Simulation summary

r2SCAN predicts that the (0 1 0) surface plane of Zn2HgSSe2 (Imm2) (8.1 Å thick film) has an ionization energy of 5.60 eV.
HISS gives the (100) surface of Ba2MnB2O6 (C2/m) (12.5 Å film) (remark: not the ground state) an ionization energy of 4.41 eV.
r2SCAN predicts that a film with its surfaces parallel to the (100) planes of Bi2CaF8 (film thickness ~8 Å, plane indexed on the ordered lattice, Cl replacing the outermost F atoms) has an ionization energy of 5.60 eV.
LDA predicts that the (100) surface of Hg2Zn3S5 (Imm2) (7.8 Å film) has an ionization energy of 5.97 eV.
r2SCAN predicts that a two-dimensional structure of Mo3W2S9Se (Cm) (1L nanosheet) (remark: doubtful) has an ionization energy of 5.89 eV.
PBEsol gives the (100) surface of Ag2ClBr (Fmm2) (11.2 Å film) an ionization energy of 6.09 eV.
HSE06 gives the (0 1 0) surface plane of NaCNS (Pnma) (10.0 Å thick film) an ionization energy of 6.51 eV.
r²SCAN+D3(BJ) predicts that a two-dimensional structure of silver tricyanomethanide (Ima2) (2-layer-thick film) has an ionization energy of 6.14 eV.
r²SCAN+D3(BJ) gives the (1 0 0) surface plane of cesium strontium chloride (P4/mbm) (3.9 Å thick film) an ionization energy of 6.65 eV.
AM05 predicts that the (0 1 0) surface plane of BiCuBaSe3 (P2_1/m) (6.2 Å thick film) has an ionization energy of 4.05 eV.
r2SCAN predicts that the (0 1 0) surface plane of Cd3Mg2S2Se3 (Cm) (8.4 Å thick film) has an ionization energy of 6.33 eV.
SG4 gives the (11-20) surface plane of Rb4CsI5 (R-3m) (5.2 Å thick film) an ionization energy of 5.33 eV.